Computed values

At the r2SCAN+rVV10 level, monoclinic (P21/c) HfO2 with Y on 9.38% of the cation sites and V on 9.38% of the cation sites (stress-free, one quasi-random Hf26Y3V3O64 cell) shows an average Born effective charge of Y of 3.93 e, an average Born effective charge of Hf of 5.23 e, an average Born effective charge of V of 5.57 e and an average Born effective charge of O of -2.57 e.